{"compound": "zinc-blende-type GaN alloyed with Zn and Si at cation fractions of 8.33% and 8.33%, respectively", "system": "fully relaxed Ga40Zn4Si4N48 supercell, one special quasi-random structure", "method": "r2SCAN+rVV10", "effective coordination number of N": 3.9, "average bond distance of N to its bonded neighbors [Å]": 1.923}